First-principles data

Task: estimate the GGA-PBEsol result for a P-on-O substitution (P_{O}) (site 2 of 3) in orthorhombic BaSn2O3 [Pca21] (site fraction 1/12).
Answer: substitution energy E_sub 4.14 eV

Task: estimate the TM result for orthorhombic InB3N3P [Amm2] (remark: doubtful).
Answer: electronic DOS in a window of about ±0.4 eV centered on the Fermi energy 0.193 states/eV per atom

Q: What does DFT-LDA give for an atomically thin sheet of trigonal NiSe2 [P-3m1] (2 monolayers)?
A: The electronic DOS in a window of about ±0.2 eV centered on the Fermi energy is 0.485 states/eV per atom.

Q: What does SOGGA give for tetragonal Zr8Bi (001) [I4/mmm] (4.2 Å thick film) (remark: doubtful)?
A: The electronic DOS in a window of about ±0.2 eV centered on the Fermi energy is 1.039 states/eV per atom.